Simulation summary

Compound & Case & Functional & Remark & Result \\
\hline
Si3N4 (amorphous, 4.3 NH2 + 4.3 NH per nm²) & surface N atom (bonded to 3 H and Si; donating an H bond to N; 0.9 Å below the adsorbate-free surface's top heavy atom) beside reacted MeSO3H (split into CH3O3S (on Si) and H (on N)), adsorbed at a surface density of 0.86 × 10¹⁴ per cm² & HSE06 ΔSCF on r2SCAN+rVV10 geometries & its lab check passed, but had no case like this; one small patch, and a learned potential made the glass; the surface is metastable, as it has a lower form; other products may be lower & nitrogen 1s ionisation energy referred to the adsorbate-free surface's vacuum level after calibration against a single measured line 405.59 eV; EB(N 1s) − EB(substrate N 1s) 4.52 eV \\
hydroxylated (-111) surface of monoclinic HfO2 with 2.3 terminal and 2.3 bridging OH groups per nm² & N atom (bonded to 2 C and Hf; accepting an H bond from O) of intact adsorbed Hf(NEtMe)4, adsorbed at a surface density of 0.76 × 10¹⁴ per cm² & r2SCAN ΔSCF on r2SCAN+rVV10 geometries & its lab check passed, but had no case like this & nitrogen 1s ionisation energy referred to the adsorbate-free surface's vacuum level after calibration against a single measured line 402.58 eV \\
α-cristobalite SiO2(101) surface with 4.9 NH2 groups per nm² & surface N atom (bonded to H and Si, and to Hf of the adsorbate; accepting an H bond from N; level with the adsorbate-free surface's top heavy atom) beside the adsorbed product of the step N-H* + Hf(NEtMe)4 → N-Hf(NEtMe)3* + HNEtMe, adsorbed at a surface density of 0.61 × 10¹⁴ per cm² & PBEsol ΔSCF on r2SCAN+rVV10 geometries & its lab check passed, but had no case like this; one of several forms of this termination; the surface is metastable, as it has a lower form; the product may have lower forms & nitrogen 1s ionisation energy referred to the adsorbate-free surface's vacuum level after calibration against a single measured line 401.36 eV \\
uncovered (0001) face of ruthenium & N atom (bonded to 2 C and Al, and to Ru of the surface; one of 3 alike) of intact adsorbed Al(NMe2)3, adsorbed at a surface density of 0.99 × 10¹⁴ per cm² & RPBE ΔSCF on r2SCAN+rVV10 geometries & its lab check passed, but had no case like this & N 1s core-level binding energy relative to EF (calibrated against one experimental peak) 398.72 eV \\
AlN(0001) with three NH2 and one NH3 per four outermost Al atoms, one on each & surface N atom (bonded to 2 H and Al, and to Hf of the adsorbate; donating 2 H bonds to N; 0.1 Å below the adsorbate-free surface's top heavy atom; one of 3 alike) beside intact adsorbed HfCl4, adsorbed at a surface density of 1.00 × 10¹⁴ per cm² & PBEsol ΔSCF on r2SCAN+rVV10 geometries & its lab check passed, but had no case like this; the slab has an unscreened polarization field; the slab's own field lowers the top's lines by roughly 0.55 eV against the substrate's & nitrogen 1s ionisation energy referred to the adsorbate-free surface's vacuum level after calibration against a single measured line 401.83 eV; EB(N 1s) − EB(substrate N 1s) 0.99 eV \\